DFT results

formula & symmetry & functional & result \\
\hline
Ba2SnTe3 & C2/m, monoclinic & r2SCAN+rVV10 & ρ_calc 5.44 g/cc; decomposition energy (negative if stable) 61 meV/atom; energy of cohesion 4.01 eV/atom \\
HfNi4As2 & P4_2/mnm, tetragonal & DFT-r2SCAN & ρ_calc 10.26 g/cc; decomposition energy (negative if stable) 12 meV/atom; energy of cohesion 4.89 eV/atom; DOS at E_F 0.84 per eV per atom \\